Computed values

- ZrB2 (P6/mmm), dissolved W, rich limits set by the pure elements or spontaneous vacancies, ignoring other compounds: RPBE on r2SCAN geometries (remark: not checked against measurements; may not be converged with the cell's size; this route is in doubt) Q_int (equilibrium, Zr-rich, from the most stable site) 11.80 eV, Q_int (equilibrium, B-rich, from the most stable site) 14.79 eV
- ZrN (Fm-3m, no. 225), Ta impurity, chemical potentials bounded by the elemental phases or spontaneous vacancy formation, competing compounds not considered: PBEsol on r2SCAN geometries (remark: not checked against measurements) Q_int (equilibrium, Zr-rich, from the most stable site) 10.69 eV, Q_int (equilibrium, N-rich, from the most stable site) 13.66 eV
- MoSi2 (I4/mmm, no. 139), Ag impurity, chemical potentials bounded by the elemental phases or spontaneous vacancy formation, competing compounds not considered: RPBE on r2SCAN geometries (remark: not checked against measurements; may not be converged with the cell's size; this route is in doubt) Q_int (equilibrium, Mo-rich, from the most stable site) 6.69 eV, Q_int (equilibrium, Si-rich, from the most stable site) 6.11 eV
- MoN (Pnma, no. 62), Si impurity, chemical potentials bounded by the elemental phases or spontaneous vacancy formation, competing compounds not considered: RPBE on r2SCAN geometries (remark: not checked against measurements; the perfect host can distort, which makes this less sure; this route is in doubt) Q_int (equilibrium, Mo-rich, from the most stable site) 5.82 eV, Q_int (equilibrium, N-rich, from the most stable site) 6.26 eV
- CoSi2 (Fm-3m, no. 225), Ti impurity, chemical potentials bounded by the elemental phases or spontaneous vacancy formation, competing compounds not considered: PBEsol on r2SCAN geometries (remark: not checked against measurements) Q_int (equilibrium, Co-rich, from the most stable site) 3.11 eV, Q_int (equilibrium, Si-rich, from the most stable site) 3.11 eV
- Ti2N (P42/mnm, no. 136), Ru impurity, chemical potentials bounded by the elemental phases or spontaneous vacancy formation, competing compounds not considered: RPBE on r2SCAN geometries (remark: not checked against measurements; a lower, disordered structure isn't counted; this route is in doubt) Q_int (equilibrium, Ti-rich, from the most stable site) 2.64 eV, Q_int (equilibrium, N-rich, from the most stable site) 4.41 eV
- TiC (Fm-3m, no. 225), Mg impurity, chemical potentials bounded by the elemental phases or spontaneous vacancy formation, competing compounds not considered: PBEsol on r2SCAN geometries (remark: not checked against measurements) Q_int (equilibrium, Ti-rich, from the most stable site) 6.15 eV, Q_int (equilibrium, C-rich, from the most stable site) 6.82 eV
- NiSi (Pnma, no. 62), Ti impurity, chemical potentials bounded by the elemental phases or spontaneous vacancy formation, competing compounds not considered: r2SCAN (remark: not checked against measurements) Q_int (equilibrium, Ni-rich, from the most stable site) 4.52 eV, Q_int (equilibrium, Si-rich, from the most stable site) 3.69 eV
- VN (P-6m2, no. 187), Al impurity, chemical potentials bounded by the elemental phases or spontaneous vacancy formation, competing compounds not considered: optB86b-vdW on r2SCAN geometries (remark: not checked against measurements; a structure wasn't relaxed in its final electronic state) Q_int (equilibrium, V-rich, from the most stable site) 8.32 eV, Q_int (equilibrium, N-rich, from the most stable site) 11.05 eV
- WC (P-6m2, no. 187), Ru impurity, chemical potentials bounded by the elemental phases or spontaneous vacancy formation, competing compounds not considered: RPBE on r2SCAN geometries (remark: not checked against measurements) Q_int (equilibrium, W-rich, from the most stable site) 10.20 eV, Q_int (equilibrium, C-rich, from the most stable site) 10.60 eV
- TaN (P-6m2, no. 187), Ru impurity, chemical potentials bounded by the elemental phases or spontaneous vacancy formation, competing compounds not considered: PBEsol on r2SCAN geometries (remark: not checked against measurements) Q_int (equilibrium, Ta-rich, from the most stable site) 9.60 eV, Q_int (equilibrium, N-rich, from the most stable site) 12.27 eV
- Ti5Si3 (P63/mcm, no. 193), Ag impurity, chemical potentials bounded by the elemental phases or spontaneous vacancy formation, competing compounds not considered: r2SCAN (remark: not checked against measurements) Q_int (equilibrium, Ti-rich, from the most stable site) 1.91 eV, Q_int (equilibrium, Si-rich, from the most stable site) 2.01 eV